First-principles data

PBEsol+DMFT gives Cr at the Sn position in Ag₂CdSSe₃Sn (Cm, monoclinic) (1 in 4) a largest persistent d-electron local moment in the paramagnet of 2.426 Bohr magnetons and a max. d-shell μ_inst of 2.830 Bohr magnetons. r2SCAN predicts that In5NP2As2 (Cm) has an a-axis lattice constant of 13.58 angstrom, a unit-cell edge length b of 4.109 angstrom and a length of lattice vector c of 10.07 angstrom. rVV10 predicts that a 2D sheet of Mo₄NbSSe₉ (Cm, monoclinic) (2 layers) has a cleavage energy of 0.51 J/m². r2SCAN+rVV10+SOC predicts that ILaTl (P3̄m1, trigonal) has a me* of 0.75 mₑ. CAM-B3LYP gives NaSbSe₂ (C2/m, monoclinic) a median ħω of optical transitions of 6.252 eV. GW (G0W0@PBEsol) gives the (100) facet of Mg₃S₂Se (Immm, orthorhombic) (9.3 Å film) a calculated lowest direct bandgap of 2.810 eV. r2SCAN+SOC predicts that the (100) surface of BaMg2AgZn (I4mm) (9.1 Å film) has a workfunction of 3.11 eV. HSE06 predicts that neutral As on the P site (site 3 of 3) in Al₇As₄P₃ (P1, triclinic) (28-atom cell) has a calculated max. energy gap near EF of 2.077 eV and a calculated energy separation between the highest filled and lowest empty states of 2.077 eV. PBEsol gives Co₃Ir₆ScZr₂ (C2/m, monoclinic) an average volume per atom of 14.2 Å3/atom. r2SCAN+rVV10 gives the (001) facet of GeNi₃Si₂ (P2₁/m, monoclinic) (7.9 Å film) an electronic density of states near the Fermi level (within about 0.2 eV) of 0.433 states/eV per atom. HSE06 predicts that neutral Te on the Se site (site 1 of 2) in S₃Se₂TeZn₆ (Cm, monoclinic) (36-atom cell, from the pure elements) has an E_form of 0.78 eV. r2SCAN+SOC predicts that GaMg₂ (P6̄2m, hexagonal) has an electronic density of states near the Fermi level (within about 0.2 eV) of 0.292 states/eV per atom. PBEsol gives Ag7Cu (P4/mmm) an electronic density of states near the Fermi level (within about 0.2 eV) of 0.266 states/eV per atom. r2SCAN gives a neutral Sb vacancy (next to 1 Al, 2 Ga and 1 In) in ordered In₀.₂₅Ga₀.₅Al₀.₂₅Sb (Amm2, orthorhombic) (32-atom cell, from the pure elements) an E_form of 2.73 eV. SG4 gives a neutral interstitial H atom in Ga₂La₅Sn (I4/mcm, tetragonal) (32-atom cell, from the pure elements) (remark: doubtful: it includes the strain energy of another functional's geometry) an E_form of -0.81 eV. PBEsol gives InGaAl2B2As6 (Pm) a mixing energy relative to InAlBAs₃ and GaAlBAs₃ in the Pm structure of 2.062 meV atom⁻¹. LDA gives a sheet of HfTaS3Se (Pm) (3 layers) (remark: doubtful) a workfunction of 5.43 eV. r2SCAN gives Te at the S position in stannite Ag₂S₄SnZn (1 in 16) an a-axis lattice constant of 5.529 angstrom, a length of lattice vector c of 12.24 angstrom, an average of the 4 shortest interatomic distances from the doping site of 2.737 angstrom and a ΔV_atom/V_atom of 2.027 %. SevenNet-l3i5 (machine-learned potential) gives BiGaTeO6 (P312) a single-crystal elastic constant C44 of 62.18 GPa, an isotropic Poisson ratio (VRH) of 0.306, a longitudinal wave speed cL in a polycrystal of 5.383 km s⁻¹, a transverse elastic wave velocity in the polycrystal of 2.848 km s⁻¹ and an elastic Debye temperature θD of 400.3 K. PBEsol gives a neutral Al vacancy in AlHf₂Ni₉ (P4/mmm, tetragonal) (48-atom cell, from the pure elements) an E_form of 4.15 eV. r2SCAN gives the (010) facet of CoPSe (Pca2₁, orthorhombic) (11.1 Å film) a conduction band minimum below the vacuum level of 4.65 eV. r2SCAN+SOC gives CaLa₃Pt₈ (Cm, monoclinic) an electronic density of states near the Fermi level (within about 0.4 eV) of 0.519 states/eV per atom. HSE12s gives the (100) facet of Pd₅SiZn₂ (Pbam, orthorhombic) (5.4 Å film) (remark: doubtful: it includes the strain energy of another functional's geometry) an E_surf of 1.35 J/m². HISS gives the (110) facet of MgPdZnZr (F4̄3m, cubic) (18.3 Å film) a calculated bandgap energy of 0.00 eV. PBEsol predicts that AsRhV (Pnma, orthorhombic) has an a-axis lattice constant of 6.042 angstrom, a unit-cell edge length b of 3.856 angstrom, a length of lattice vector c of 7.211 angstrom, a calculated density of 9.044 g/cm^3, a mean nearest-neighbor separation of 2.413 angstrom and a minimum interatomic distance of 2.370 angstrom. LDA gives the (010) facet of B₂MoNi (P2₁/m, monoclinic) (12.1 Å film) a calculated bandgap energy of 0.00 eV. PBEsol predicts that a thin film exposing the (101̄0) face of EuMg₂ (about 11 Å thick, with Sr for the outermost Eu) has a mean nearest-neighbor separation of 3.224 angstrom, a geometric thickness (center to center of the outermost atoms) of 9.200 angstrom and a nearest-neighbour distance from a substitution site to the rest of the slab of 3.563 angstrom. PBEsol gives Y at the Lu position in LuPt₂Si₂ (P4/nmm, tetragonal) (1 in 8) an electronic density of states near the Fermi level (within about 0.4 eV) of 0.440 states/eV per atom. r2SCAN gives Ag₂SiTe₄Zn (I4̄2m, tetragonal) an a-axis lattice constant of 6.083 angstrom and a length of lattice vector c of 12.95 angstrom. LMBJ gives Au substituting for Ti in BaTiO3 (Amm2) (1 in 6) (remark: doubtful) a calculated max. energy gap near EF of 0.761 eV. Measurements on undoped BaTiO3 (P4mm) find a band gap of 3.23 eV. MACE-MPA-0 (machine-learned potential) gives NbNiO₄ (I4₁md, tetragonal) an average volume per atom of 11.2 Å3/atom. PBEsol predicts that Pb substituting for Ge in Cu2GeTe3 (Cc) (1 in 6) has an electronic density of states near the Fermi level (within about 0.4 eV) of 0.306 states/eV per atom.